Relaxed structures from a DFT study of N on Si's site at the Si core of the 30° Shockley partial in SiC (F-43m)

They can include metastable forms and reference structures, such as a clean host or a free molecule. Learned potentials proposed many of the starting structures, and made any amorphous part.

The defect in the perfect supercell (C288NSi287, charge -1), relaxed in r2SCAN:
576
Lattice="16.0065 -15.0911 0 16.0065 15.0911 0 0 0 12.3218" pbc="T T T"
C 16.004 -13.207 0
Si 17.784 -12.574 0
C 12.448 -10.698 -0.001
Si 14.227 -10.066 -0.001
C 8.892 -8.178 0.001
C 14.229 -8.177 -0.001
Si 10.671 -7.548 0
C 10.67 -5.661 0
Si 7.112 -5.03 0.002
Si 12.449 -5.031 -0.001
C 28.453 -3.165 0.006
C 7.112 -3.143 0.001
C 12.448 -3.144 0
Si 3.553 -2.514 0.003
Si 8.89 -2.513 0.001
C 3.555 -0.626 0.001
C 8.89 -0.627 0.001
C 14.226 -0.628 0.001
C 30.228 -0.638 0.001
Si 5.334 0.005 0.001
Si 10.669 0.004 0.001
Si 16.004 0.002 -0.001
C 5.336 1.892 0
C 10.669 1.889 0.003
C 16.004 1.888 0.003
Si 7.115 2.526 0
Si 12.448 2.521 0.005
Si 17.782 2.517 0.001
Si 28.451 2.502 -0.001
C 7.12 4.412 0
C 12.449 4.401 0.011
C 17.783 4.403 0.005
C 23.12 4.396 -0.001
Si 8.902 5.05 0.005
Si 14.223 5.036 0.011
Si 19.56 5.031 0.003
Si 24.898 5.024 -0.001
C 8.911 6.927 0.005
C 14.226 6.918 0.015
C 19.562 6.918 0.005
Si 15.999 7.548 0.011
Si 21.339 7.545 0.003
Si 10.692 7.594 0.041
C 16.007 9.433 0.012
C 21.34 9.432 0.003
Si 12.411 10.025 0.041
Si 17.779 10.06 0.007
C 17.783 11.948 0.004
Si 14.213 12.56 0.006
Si 15.998 15.086 0.001
C 10.753 9.374 0.141
Si 15.115 -12.579 1.54
C 15.119 -10.691 1.539
C 20.456 -10.686 1.54
Si 11.56 -10.067 1.539
Si 16.899 -10.06 1.539
C 11.561 -8.178 1.54
C 16.902 -8.173 1.537
C 22.24 -8.169 1.537
Si 13.34 -7.548 1.539
Si 18.685 -7.543 1.534
C 8.002 -5.66 1.542
C 13.339 -5.66 1.539
C 18.692 -5.657 1.526
C 24.029 -5.655 1.534
Si 25.837 -5.065 1.523
Si 9.78 -5.031 1.541
Si 15.119 -5.03 1.536
Si 20.482 -5.028 1.517
C 25.791 -3.164 1.534
C 4.444 -3.143 1.543
C 9.78 -3.144 1.541
C 15.115 -3.143 1.538
C 20.456 -3.143 1.527
Si 6.222 -2.513 1.542
Si 11.558 -2.514 1.54
Si 16.895 -2.514 1.535
Si 22.238 -2.52 1.525
Si 27.562 -2.535 1.535
C 0.887 -0.629 1.542
C 6.223 -0.627 1.541
C 11.558 -0.628 1.541
C 16.893 -0.627 1.538
C 22.231 -0.634 1.528
C 27.564 -0.639 1.538
Si 2.664 0.001 1.541
Si 8.001 0.005 1.541
Si 13.336 0.003 1.542
Si 18.672 0.001 1.535
Si 24.017 -0.03 1.517
Si 29.339 -0.009 1.54
C 2.667 1.888 1.54
C 8.002 1.89 1.541
C 13.336 1.886 1.546
C 18.672 1.888 1.54
C 24.013 1.868 1.527
C 29.344 1.881 1.54
Si 4.446 2.52 1.54
Si 9.781 2.521 1.543
Si 15.114 2.519 1.545
Si 20.451 2.515 1.537
Si 25.789 2.502 1.534
C 9.783 4.402 1.546
C 20.451 4.402 1.542
C 25.788 4.394 1.538
Si 6.23 5.04 1.539
Si 16.891 5.033 1.547
Si 22.23 5.028 1.539
C 22.23 6.915 1.542
Si 18.67 7.547 1.547
Si 24.008 7.544 1.541
Si 8.019 7.556 1.535
C 18.674 9.433 1.548
Si 20.449 10.061 1.544
C 15.118 11.945 1.547
Si 16.89 12.574 1.544
C 15.115 4.403 1.55
Si 11.566 5.028 1.561
C 11.574 6.885 1.575
C 16.894 6.918 1.551
Si 13.335 7.548 1.564
C 13.373 9.429 1.575
Si 15.122 10.056 1.562
C 16.005 -13.205 3.081
Si 17.784 -12.575 3.08
C 12.45 -10.692 3.08
C 17.786 -10.689 3.08
Si 14.229 -10.063 3.079
Si 19.566 -10.058 3.079
C 8.892 -8.177 3.08
C 14.23 -8.175 3.079
C 19.567 -8.172 3.077
Si 10.671 -7.548 3.08
Si 16.01 -7.545 3.077
Si 21.349 -7.542 3.073
C 10.67 -5.66 3.08
C 16.011 -5.659 3.074
C 21.348 -5.656 3.067
Si 7.111 -5.03 3.083
Si 12.449 -5.031 3.079
Si 17.794 -5.03 3.068
Si 23.134 -5.031 3.06
C 7.112 -3.143 3.082
C 12.447 -3.144 3.08
C 17.785 -3.143 3.072
C 23.119 -3.144 3.066
C 28.455 -3.149 3.084
Si 3.554 -2.514 3.084
Si 8.89 -2.514 3.081
Si 14.226 -2.514 3.079
Si 19.565 -2.516 3.068
Si 24.904 -2.528 3.06
C 3.555 -0.627 3.082
C 8.89 -0.628 3.082
C 14.225 -0.627 3.082
C 19.562 -0.628 3.072
C 24.898 -0.636 3.067
C 30.232 -0.632 3.082
Si 5.333 0.003 3.081
Si 10.669 0.003 3.082
Si 16.004 0.002 3.08
Si 21.342 -0.002 3.068
Si 26.676 -0.009 3.074
C 5.334 1.889 3.081
C 10.669 1.886 3.085
C 16.003 1.888 3.085
C 21.341 1.886 3.074
C 26.677 1.881 3.078
Si 7.114 2.521 3.081
Si 12.45 2.515 3.091
Si 17.782 2.518 3.082
Si 23.122 2.506 3.07
Si 28.455 2.51 3.079
C 7.115 4.405 3.081
C 12.453 4.391 3.101
C 17.782 4.403 3.087
C 23.121 4.396 3.076
Si 8.896 5.038 3.082
Si 14.226 5.032 3.095
Si 19.56 5.032 3.083
Si 24.899 5.025 3.078
C 8.897 6.919 3.083
C 14.232 6.914 3.103
C 19.561 6.918 3.087
Si 10.682 7.549 3.094
Si 16.004 7.547 3.096
Si 21.339 7.545 3.083
C 10.672 9.431 3.124
C 16.018 9.432 3.102
C 21.34 9.432 3.085
Si 12.449 10.049 3.095
Si 17.785 10.06 3.092
C 17.785 11.948 3.086
Si 14.223 12.569 3.083
Si 16.002 15.089 3.081
Si 15.116 -12.578 4.621
C 15.117 -10.69 4.62
C 20.453 -10.688 4.62
Si 11.561 -10.063 4.62
Si 16.896 -10.061 4.62
C 11.561 -8.176 4.62
C 16.897 -8.174 4.618
C 22.231 -8.171 4.617
Si 8.003 -7.548 4.622
Si 13.34 -7.547 4.619
Si 18.677 -7.544 4.616
C 8.003 -5.66 4.622
C 13.34 -5.66 4.619
C 18.673 -5.658 4.611
C 24.006 -5.656 4.609
Si 9.781 -5.03 4.621
Si 15.12 -5.03 4.616
Si 20.453 -5.029 4.604
Si 25.789 -5.031 4.628
C 4.444 -3.143 4.625
C 9.78 -3.144 4.622
C 15.116 -3.144 4.617
C 20.448 -3.142 4.607
C 25.783 -3.142 4.61
Si 6.222 -2.514 4.623
Si 11.559 -2.514 4.621
Si 16.895 -2.515 4.614
Si 22.229 -2.514 4.602
Si 27.562 -2.521 4.617
C 0.887 -0.629 4.623
C 6.222 -0.627 4.622
C 11.558 -0.628 4.623
C 16.893 -0.628 4.618
C 22.227 -0.626 4.608
C 27.564 -0.631 4.618
Si 2.664 0 4.622
Si 8.001 0.004 4.622
Si 13.337 0.003 4.625
Si 18.672 0.001 4.614
Si 24.008 -0.002 4.605
Si 29.341 -0.005 4.62
C 2.666 1.887 4.621
C 8.002 1.889 4.622
C 13.337 1.887 4.632
C 18.672 1.888 4.619
C 24.008 1.886 4.612
C 29.344 1.884 4.62
Si 4.445 2.518 4.621
Si 9.781 2.521 4.624
Si 15.115 2.518 4.628
Si 20.451 2.516 4.616
Si 25.788 2.511 4.617
C 9.781 4.404 4.626
C 15.115 4.403 4.636
C 20.452 4.402 4.621
C 25.788 4.399 4.619
Si 6.226 5.035 4.62
Si 11.56 5.036 4.635
Si 16.892 5.033 4.63
Si 22.231 5.027 4.619
C 11.559 6.917 4.647
C 16.894 6.918 4.636
C 22.231 6.915 4.622
Si 13.335 7.548 4.641
Si 18.671 7.546 4.63
Si 8.007 7.551 4.617
C 13.338 9.432 4.647
C 18.673 9.433 4.634
Si 15.111 10.058 4.636
Si 20.45 10.061 4.628
C 15.115 11.946 4.627
Si 16.89 12.574 4.625
C 21.332 -5.655 6.145
Si 23.11 -5.026 6.136
C 23.11 -3.137 6.141
Si 19.559 -2.513 6.148
Si 24.891 -2.508 6.136
C 24.892 -0.622 6.145
Si 21.338 0.003 6.149
C 16.005 -13.206 6.161
Si 17.783 -12.576 6.161
C 12.45 -10.691 6.161
C 17.785 -10.689 6.16
Si 14.228 -10.062 6.161
Si 19.564 -10.058 6.16
C 8.893 -8.176 6.162
C 14.229 -8.175 6.16
C 19.563 -8.173 6.157
Si 10.671 -7.547 6.161
Si 16.008 -7.546 6.159
Si 21.343 -7.541 6.155
C 10.671 -5.66 6.161
C 16.006 -5.659 6.157
Si 7.113 -5.03 6.164
Si 12.45 -5.031 6.16
Si 17.785 -5.03 6.153
C 7.112 -3.143 6.163
C 12.448 -3.144 6.161
C 17.78 -3.143 6.153
C 28.45 -3.144 6.163
Si 3.552 -2.516 6.165
Si 8.891 -2.513 6.162
Si 14.227 -2.515 6.16
C 3.554 -0.628 6.163
C 8.891 -0.626 6.163
C 14.227 -0.629 6.163
C 19.559 -0.626 6.153
C 30.231 -0.631 6.162
Si 5.332 0.002 6.162
Si 10.669 0.005 6.163
Si 16.005 0.001 6.16
Si 26.673 -0.004 6.155
C 5.334 1.888 6.162
C 10.669 1.891 6.166
C 16.006 1.886 6.165
C 21.339 1.889 6.155
C 26.676 1.885 6.158
Si 7.113 2.521 6.162
Si 12.446 2.526 6.173
Si 17.784 2.516 6.162
Si 23.119 2.514 6.154
Si 28.454 2.512 6.16
C 7.113 4.405 6.161
C 12.443 4.416 6.184
C 17.785 4.402 6.168
C 23.12 4.401 6.159
Si 8.893 5.039 6.164
Si 14.223 5.038 6.177
Si 19.562 5.03 6.164
Si 24.899 5.027 6.16
C 8.89 6.922 6.163
C 14.22 6.922 6.187
C 19.563 6.917 6.168
Si 15.997 7.547 6.178
Si 21.341 7.544 6.164
Si 10.665 7.561 6.18
C 10.657 9.441 6.178
C 15.991 9.433 6.184
C 21.342 9.432 6.166
Si 12.432 10.06 6.181
Si 17.773 10.06 6.174
C 17.78 11.947 6.167
Si 14.22 12.572 6.165
Si 16.002 15.089 6.162
Si 15.115 -12.579 7.702
C 15.118 -10.691 7.701
C 20.453 -10.687 7.7
Si 11.56 -10.065 7.702
Si 16.897 -10.061 7.701
C 11.561 -8.177 7.702
C 16.898 -8.174 7.7
C 22.23 -8.169 7.697
Si 8.003 -7.547 7.703
Si 13.34 -7.547 7.701
Si 18.678 -7.543 7.699
Si 24.007 -7.533 7.696
C 8.003 -5.66 7.703
C 13.339 -5.66 7.7
C 18.671 -5.657 7.693
C 23.987 -5.651 7.665
Si 9.781 -5.03 7.702
Si 15.118 -5.031 7.699
Si 20.45 -5.025 7.686
Si 25.75 -5.004 7.693
C 4.444 -3.143 7.704
C 9.781 -3.143 7.702
C 15.116 -3.145 7.699
C 20.442 -3.139 7.686
C 25.773 -3.126 7.666
Si 6.222 -2.513 7.703
Si 11.559 -2.513 7.702
Si 16.895 -2.515 7.697
Si 22.217 -2.506 7.678
Si 27.553 -2.518 7.697
C 0.884 -0.63 7.704
C 6.223 -0.626 7.703
C 11.559 -0.627 7.703
C 16.894 -0.629 7.699
C 22.222 -0.621 7.686
C 27.562 -0.631 7.697
Si 2.663 0 7.703
Si 8.001 0.005 7.703
Si 13.337 0.004 7.703
Si 18.673 0.001 7.696
Si 24.004 0 7.687
Si 29.339 -0.006 7.702
C 2.666 1.887 7.702
C 8.002 1.892 7.703
C 13.337 1.89 7.708
C 18.673 1.887 7.701
C 24.006 1.887 7.695
C 29.343 1.883 7.701
Si 4.445 2.519 7.702
Si 9.781 2.525 7.706
Si 15.115 2.519 7.707
Si 20.452 2.515 7.699
Si 25.787 2.509 7.7
C 9.779 4.412 7.708
C 15.116 4.403 7.712
C 20.452 4.402 7.703
C 25.788 4.398 7.701
Si 6.226 5.038 7.701
Si 16.893 5.032 7.709
Si 22.231 5.028 7.702
Si 11.549 5.06 7.727
C 16.894 6.917 7.713
C 22.232 6.916 7.704
C 11.536 6.965 7.746
Si 18.67 7.546 7.708
Si 13.32 7.558 7.73
C 13.285 9.438 7.746
C 18.671 9.432 7.71
Si 15.085 10.061 7.728
Si 20.448 10.06 7.706
C 15.107 11.946 7.709
Si 16.886 12.573 7.707
C 16.004 -13.207 9.242
Si 17.783 -12.575 9.242
C 12.449 -10.696 9.242
C 17.788 -10.688 9.241
Si 14.227 -10.065 9.242
Si 19.569 -10.053 9.241
C 8.893 -8.177 9.243
C 14.229 -8.177 9.241
C 19.572 -8.168 9.239
Si 10.671 -7.548 9.242
Si 16.009 -7.546 9.24
Si 21.355 -7.529 9.237
C 10.671 -5.66 9.242
C 16.008 -5.66 9.239
C 21.342 -5.648 9.223
Si 7.112 -5.03 9.243
Si 12.45 -5.031 9.241
Si 17.789 -5.03 9.237
Si 23.125 -5.002 9.197
C 7.112 -3.143 9.243
C 12.448 -3.144 9.241
C 17.783 -3.143 9.237
C 23.093 -3.125 9.208
C 28.444 -3.146 9.242
Si 3.552 -2.515 9.245
Si 8.891 -2.513 9.242
Si 14.227 -2.514 9.24
Si 19.562 -2.514 9.232
Si 24.873 -2.53 9.197
C 3.555 -0.627 9.243
C 8.891 -0.626 9.243
C 14.226 -0.628 9.242
C 19.56 -0.627 9.236
C 24.888 -0.634 9.223
C 30.226 -0.636 9.242
Si 5.333 0.005 9.243
Si 10.669 0.005 9.243
Si 16.005 0.002 9.241
Si 21.34 0 9.233
Si 26.666 -0.02 9.237
Si 32.005 -0.004 9.244
C 5.336 1.892 9.242
C 10.669 1.891 9.245
C 16.005 1.887 9.245
C 21.34 1.887 9.238
C 26.675 1.874 9.24
Si 7.114 2.525 9.244
Si 12.447 2.525 9.248
Si 17.783 2.517 9.243
Si 23.12 2.51 9.239
Si 28.451 2.505 9.242
C 7.117 4.412 9.242
C 17.784 4.402 9.247
C 23.12 4.398 9.242
Si 8.895 5.045 9.249
Si 19.562 5.031 9.244
Si 24.899 5.026 9.242
C 8.89 6.928 9.241
C 19.563 6.917 9.247
Si 21.34 7.545 9.245
C 21.341 9.432 9.245
Si 17.775 10.06 9.249
C 17.78 11.947 9.246
Si 14.215 12.568 9.249
C 12.445 4.411 9.254
Si 14.224 5.038 9.253
C 14.223 6.92 9.258
Si 15.998 7.547 9.254
Si 10.635 7.609 9.313
C 15.997 9.433 9.255
C 10.503 9.55 9.329
Si 12.378 10.073 9.313
N 25.458 -4.797 10.22
C 24.159 -5.54 10.678
C 25.726 -3.325 10.678
Si 15.11 -12.587 10.782
C 15.115 -10.696 10.781
C 20.466 -10.671 10.781
Si 11.559 -10.067 10.782
Si 16.897 -10.062 10.781
C 11.56 -8.178 10.782
C 16.9 -8.175 10.78
C 22.272 -8.124 10.776
Si 8.002 -7.547 10.783
Si 13.339 -7.548 10.781
Si 18.683 -7.542 10.779
C 8.002 -5.66 10.783
C 13.339 -5.66 10.781
C 18.683 -5.656 10.776
Si 9.781 -5.03 10.782
Si 15.119 -5.031 10.78
Si 20.469 -5.027 10.767
C 4.444 -3.143 10.784
C 9.78 -3.143 10.782
C 15.116 -3.144 10.78
C 20.451 -3.141 10.772
Si 27.531 -2.607 10.785
Si 6.222 -2.513 10.783
Si 11.559 -2.513 10.782
Si 16.895 -2.514 10.778
Si 22.23 -2.515 10.764
C 27.533 -0.685 10.776
C 0.886 -0.629 10.784
C 6.223 -0.626 10.783
C 11.558 -0.627 10.783
C 16.893 -0.628 10.78
C 22.227 -0.629 10.773
Si 2.665 0.003 10.783
Si 8.002 0.006 10.783
Si 13.337 0.004 10.783
Si 18.673 0.001 10.778
Si 24.011 -0.018 10.768
Si 29.324 -0.032 10.782
C 2.67 1.892 10.782
C 8.003 1.892 10.783
C 13.337 1.889 10.786
C 18.672 1.887 10.782
C 24.009 1.875 10.778
C 29.334 1.866 10.781
Si 4.451 2.527 10.782
Si 9.781 2.525 10.786
Si 15.114 2.519 10.786
Si 20.451 2.515 10.78
Si 25.787 2.503 10.78
C 9.782 4.408 10.786
C 15.115 4.403 10.79
C 20.451 4.402 10.784
C 25.788 4.394 10.781
Si 11.557 5.049 10.797
Si 16.892 5.033 10.788
Si 22.23 5.028 10.782
Si 6.246 5.061 10.781
C 11.554 6.926 10.807
C 16.893 6.918 10.791
C 22.231 6.915 10.784
Si 18.67 7.546 10.788
Si 8.077 7.61 10.784
Si 13.325 7.555 10.802
C 13.328 9.434 10.807
C 18.672 9.433 10.787
Si 15.099 10.058 10.798
Si 20.449 10.061 10.785
C 15.112 11.945 10.787
Si 16.888 12.574 10.787
C 17.789 -10.687 12.321
Si 19.572 -10.052 12.32
C 19.578 -8.166 12.316
Si 16.01 -7.546 12.32
Si 21.367 -7.531 12.313
C 16.01 -5.659 12.319
C 21.396 -5.65 12.287
Si 17.792 -5.029 12.314
Si 23.21 -5.016 12.289
C 17.784 -3.143 12.317
C 23.12 -3.145 12.306
Si 24.915 -2.605 12.289
Si 14.226 -2.514 12.32
Si 19.565 -2.515 12.313
C 24.909 -0.684 12.288
C 19.561 -0.628 12.316
Si 21.342 -0.002 12.313
Si 26.672 -0.03 12.314
C 21.34 1.885 12.318
C 26.675 1.868 12.317
Si 23.121 2.506 12.316
